Computed values

- SnSiC2 in P3m1: PBEsol lowest Γ-point phonon frequency excluding acoustic modes (imaginary reported as negative) 81.95 1/cm, average high-frequency dielectric constant 8.371, mean long-wavelength refractive index 2.893
- ordered MgSe0.5Te0.5 in Pmn21, No. 31: SevenNet-0 (machine-learned potential) lowest Γ-point phonon frequency excluding acoustic modes (imaginary reported as negative) 44.35 1/cm
- alpha-tin(II) oxide, -2.25% (001) biaxial strain: PBE+rVV10L lowest Γ-point phonon frequency excluding acoustic modes (imaginary reported as negative) 113.9 1/cm
- ordered Sn0.5Si0.5O2 in Cmmm, No. 65, +2.4% (010) biaxial strain: rigid-ion Morse (force field) lowest Γ-point phonon frequency excluding acoustic modes (imaginary reported as negative) -261.3 1/cm
- Br2F2LiSb in Pmn21, No. 31: PET-MAD-S 1.6+D3(BJ) (machine-learned potential) lowest Γ-point phonon frequency excluding acoustic modes (imaginary reported as negative) -42.36 1/cm
- ScInAlN3 in P3m1, -0.5% biaxial strain in the (0001) plane: PBEsol lowest Γ-point phonon frequency excluding acoustic modes (imaginary reported as negative) 132.8 1/cm, average high-frequency dielectric constant 8.194, mean long-wavelength refractive index 2.863, double refraction (n_e − n_o) 0.004
- Al3Pt in P4/mmm, No. 123, keeping the CuAl3 lattice: PET-OMat-S (machine-learned potential) lowest Γ-point phonon frequency excluding acoustic modes (imaginary reported as negative) 94.34 1/cm
- Co2Cu in P4/mmm: PBE lowest Γ-point phonon frequency excluding acoustic modes (imaginary reported as negative) -127.0 1/cm